DFT results

## 4H-SiC (P63mc), substitutional vanadium impurity at the silicon site adjacent to a substitutional fluorine impurity at the carbon site, 4H polytype, charge +1, spin 3/2, on the hexagonal site of C and the quasi-cubic site of Si, about C1 symmetry, nucleus: C with 3 Si at 1.85 to 1.86 Å and 1 V at 2.03 Å, 2.03 Å from the atom with the most spin
HSE06 results
remark: this charge is never the stable one; a state with opposed spins is lower; the ground state is unsure
isotropic HFCC for ¹³C: -11.0 MHz
anisotropic ¹³C HFC A_aniso (A∥ = A_iso + 2A_aniso): 0.25 MHz
local spin population from Voronoi analysis: -0.012 electrons
site-projected net spin of s character (PAW sphere): -0.005 electrons
PAW-sphere p spin population of the atom: -0.025 electrons